Computed values

Calculations on Pb8S3Se4Te (P4/mmm, #123) with r2SCAN yield a formation enthalpy of -0.63 eV/atom.
Calculations on BeCd3S2Se2 (R3m, #160) (fixed BeZn3S2Se2 cell) with TPSSh yield a calculated VBM–CBM gap of 2.28 eV.
With rVV10, we obtain for SiHBr3 (P6_3, #173) a CBM effective mass of 0.77 m_e.
Calculations on VCu3 (Fm-3m, #225) with RPA@PBEsol (remark: doubtful: it includes the strain energy of another functional's geometry) yield a formation enthalpy of 0.13 eV/atom.
With r2SCAN, we obtain for Nb8Al (I4/mmm, #139) a V/N of 17.8 A^3/atom.
Calculations on La3Fe2Co6Ni (R-3m, #166) with r2SCAN yield a formation enthalpy of 0.00 eV/atom.
Calculations on Ca2Ag (P-62m, #189) with PET-OMAD-S (machine-learned potential) yield a formation enthalpy of -0.21 eV/atom.
With PBEsol, we obtain for BaNiPb2 (Cmcm, #63) (-1% [100] uniaxial strain) a density of states within about 0.2 eV of the Fermi energy of 0.685 states/eV per atom, a strain energy of 0.473 meV/atom and a stress along the uniaxial loading direction (positive for tension) of -0.553 GPa.